{"formula": "reaction Mo(CH2CHCH2)Cp(CO)2* → Mo(CH2CHCH2)(CO)2* + (Cp)* on Mo(110) precovered with 1.1 (Cp) per nm²", "case": "surface cell area 1.75 nm²", "xc": "RPBE//rev-vdW-DF2", "remark": "the saddle has no imaginary mode on a rigid slab; a lower path may have been missed; DFT didn't follow the whole path", "transition-state level on the energy profile, with the gas-phase reactant as zero [eV]": 0.25}
{"formula": "NH3* → NH2* + H* on Rh(111) precovered with 11.9 F/nm²", "case": "surface cell area 1.01 nm²", "xc": "rev-vdW-DF2", "remark": "this method missed its lab check on clean surfaces' barriers; any barrier to entering the layer is left out", "transition-state level on the energy profile, with the gas-phase reactant as zero [eV]": 0.29}
{"formula": "CH3CH(CH3)OH* dissociating to CH3C(CH3)OH* + H* on Ir(111) at 2.5 Me-amd/nm²", "case": "1.61 nm² cell, Me-amd: N,N'-dimethylacetamidinate", "xc": "optB88-vdW//rev-vdW-DF2", "remark": "the same calculation in rev-vdW-DF2 missed its lab check on clean surfaces' barriers; any barrier to entering the layer is left out", "transition-state level on the energy profile, with the gas-phase reactant as zero [eV]": 0.17}
{"formula": "Cl loss from SiCl2* to give SiCl* and Cl* on the Si-terminated (110) facet of Mo3Si already carrying 14.8 N adatoms per nm²", "case": "surface cell area 1.35 nm²", "xc": "r²SCAN+rVV10//rev-vdW-DF2", "remark": "the same calculation in rev-vdW-DF2 missed its lab check on clean surfaces' barriers; the layer has a lower arrangement that the search missed; the surface itself rearranges; may include a further rebuilding of the surface; any barrier to entering the layer is left out", "transition-state level on the energy profile, with the gas-phase reactant as zero [eV]": -2.14}
{"formula": "reaction Ru(acac)2(CO)2* → Ru(acac)2(CO)* + CO* on Ru(0001) precovered with 3.8 NH per nm²", "case": "1.59 nm² cell, acac: acetylacetonate", "xc": "rev-vdW-DF2", "remark": "this method missed its lab check on clean surfaces' barriers; any barrier to entering the layer is left out", "transition-state level on the energy profile, with the gas-phase reactant as zero [eV]": -2.17}
{"formula": "dissociation of adsorbed Al(CH3)2Cl into adsorbed Al(CH3)Cl and CH3 on the Al/Ni-terminated NiAl(110) surface bearing 3.2 PF3 per nm²", "case": "surface cell area 0.94 nm²", "xc": "r²SCAN+rVV10//rev-vdW-DF2", "remark": "the same calculation in rev-vdW-DF2 missed its lab check on clean surfaces' barriers", "transition-state level on the energy profile, with the gas-phase reactant as zero [eV]": -0.81, "ΔETS relative to the clean surface (gas-phase reference for both) [eV]": 0.21}
{"formula": "reaction SiHCl3* → SiCl3* + H* on Si-terminated PtSi(011) (axes b < a < c) precovered with 3.8 CH2CHCH2 per nm²", "case": "surface cell area 1.58 nm²", "xc": "RPBE//rev-vdW-DF2", "remark": "the barrier may be too high, as the path starts above the reactants' lowest state", "transition-state level on the energy profile, with the gas-phase reactant as zero [eV]": 1.63}
{"formula": "dissociation of adsorbed Al(CH3)3 into adsorbed Al(CH3)2 and CH3 on the Al/Co-terminated CoAl(110) surface bearing 6.6 Cl atoms per nm²", "case": "surface cell area 0.91 nm²", "xc": "RPBE//rev-vdW-DF2", "remark": "the saddle has no imaginary mode on a rigid slab; the layer rearranges into a higher form than its reference, and a lower one may exist; any barrier to entering the layer is left out; DFT didn't follow the whole path", "transition-state level on the energy profile, with the gas-phase reactant as zero [eV]": 1.32}